hybrid DFT (HSE06) run on CuPt-ordered In2AsP finished: magnetization M = 0.00 μ_B/atom
optB86b-vdW run on 1T-TaSe2 (P-3m1) finished: magnetization M = 0.00 μ_B/atom
DFT (r2SCAN) run on MgCu2Ge (No. 194) finished: magnetization M = 0.00 μ_B/atom
r²SCAN+U run on Cs2Ni2W3O12 (No. 198) (remark: the magnetic order is undecided) finished: magnetization M = 0.00 μ_B/atom
DFT (r2SCAN) run on VNiH3 (No. 63) finished: magnetization M = 0.00 μ_B/atom
r²SCAN+rVV10 run on Ti2SeS3 (No. 12) finished: magnetization M = 0.00 μ_B/atom
r²SCAN+rVV10 run on Al6Si6B7N7Se6 (No. 143) finished: magnetization M = 0.00 μ_B/atom
DFT (r2SCAN) run on ScNi4In (F-43m) finished: magnetization M = 0.00 μ_B/atom
r²SCAN+U run on γ-NiB4O7 finished: magnetization M = 0.00 μ_B/atom
HSE06+D3 run on chalcopyrite BeSnAs2 (No. 122) finished: magnetization M = 0.00 μ_B/atom
DFT (r2SCAN) run on HfAl4C4 (No. 164) finished: magnetization M = 0.00 μ_B/atom
DFT (r2SCAN) run on Rb7Na6Cu30Au14 (P4/mmm) finished: magnetization M = 0.00 μ_B/atom
r²SCAN+U run on BaMnFeF7 (No. 14) finished: magnetization M = 0.00 μ_B/atom
r²SCAN+rVV10 run on (OF2)(PF5) (No. 4) finished: magnetization M = 0.00 μ_B/atom
hybrid DFT (HSE06) run on WO3 (No. 184) finished: magnetization M = 0.00 μ_B/atom
revTPSS run on MnZrSe2 (No. 187) finished: magnetization M = 0.00 μ_B/atom